Computed values

zinc-blende SiGe [F-43m], Cu on Si's site, an ordered alloy, in its lowest form at each charge
functional: DD-r2SCAN
remark: the spin is unsure; not checked against measurements
(-/2-) level relative to the valence band maximum: 0.69 eV
∂(ε(-1/-2) − E_VBM)/∂P: 9 meV/GPa
pressure derivative of the (-1/-2) level depth below the conduction-band minimum: -25 meV/GPa

a-Al2O3 (F coverage: 7.2 nm⁻²), reaction F* + MoOCl4 → Cl* + MoOFCl3, 1.11 nm² cell, gas at 10 Pa
functional: transition-state theory on optB88-vdW//r2SCAN+rVV10
remark: r2SCAN+rVV10 missed its lab check on sticking probabilities; a lower path may exist; includes a rearrangement of the surface; one patch of a glass that a learned potential made; the slab has a lower form
k_B T² d ln k/dT for the reaction from the adsorbed state at 250 °C: 1.00 eV
decadic logarithm of the rate coefficient in s⁻¹ for reaction out of the adsorbed state at 250 °C: 2.1